| Compound | Symmetry | Method | Shear elastic modulus [GPa] | Elastic modulus [GPa] |
|---|---|---|---|---|
| cubic Sr2Si | Fm-3m | r2SCAN | 20 | 49 |
| Ag2CrF8 | P-1 | r2SCAN | 19 | 51 |
| Mg2Pt2Ga | P-3m1 | r2SCAN | 39 | 104 |
| Ni2HTeO6 | P1 | r2SCAN | 58 | 149 |
| 2H-AgInO2 | P6_3/mmc | r2SCAN+rVV10 | 30 | 85 |
| CuBe2AlTe4 | I-42m | r2SCAN+rVV10 | 34 | 85 |
| monoclinic Cu2GeS3 | - | r2SCAN | 37 | 96 |
| TaNb2Te6 | C2/m | r2SCAN+rVV10 | 26 | 64 |
| Ag4Cd3Al | P4/mmm | r2SCAN | 19 | 52 |
| Y5Pd2Te2 | Cmce | r2SCAN | 22 | 60 |
| AgSn2Sb3 | Cc | r2SCAN | 18 | 48 |
| Sr3MgSi2O8 | C2/c | r2SCAN+rVV10 | 68 | 170 |
| K4Fe2O5 | P21/c | r2SCAN+U | 27 | 69 |
| ordered Nd2Zr1.5Ti0.5O7 | R-3m | r2SCAN | 96 | 244 |
| Y2AsTe | R-3m | r2SCAN+rVV10 | 47 | 118 |
| WIn15Sb8P8 | C2 | r2SCAN+rVV10 | 26 | 68 |
| Rb2LiYF6 | Fm-3m | r2SCAN | 20 | 52 |
| Y2Ir2O7 | Fd-3m | r2SCAN+rVV10 | 94 | 247 |
| Hf2Ti2N3 | C2/m | r2SCAN | 138 | 345 |
| Sc3AlO | Pm-3m | r2SCAN | 70 | 174 |
| CaMg4Zn2 | Cmmm | r2SCAN | 18 | 47 |
| HfZn3 | Cmcm | r2SCAN | 41 | 111 |
| YTi2Ga4 | I4/mmm | r2SCAN+rVV10 | 64 | 160 |
| Rh5Pt2 | I4/mmm | r2SCAN | 127 | 330 |